Calculated properties

fluorinated hexagonal (wurtzite) ZnO(10-10) with a surface F density of 11.9 nm⁻², surface Zn atom (bonded to O and 2 F, and to N of the adsorbate; 0.2 Å below the adsorbate-free surface's top heavy atom) beside intact adsorbed SiMe2(NMe2)2, surface concentration Γ = 0.75 nm⁻² by r²SCAN+rVV10 (remark: the surface is metastable, as it has a lower form; a bond of the surface opens) → Zn–O bond length 1.93 Å, smallest bond length d(Zn–F) 1.99 Å, longest Zn-F bond distance 2.00 Å, Zn–N bond length to the adsorbate 2.10 Å